## Ga4Zn3Mg4 (P2/m, no. 10)
r²SCAN results
real dielectric function ε1(633 nm): -12
ε2 at 633 nm: 29

## Ca4N2Te (Cmcm)
r²SCAN results
C11: 129 GPa
C12: 23.8 GPa
C13: 31.0 GPa
C22: 96.1 GPa
C23: 52.4 GPa
C33: 110 GPa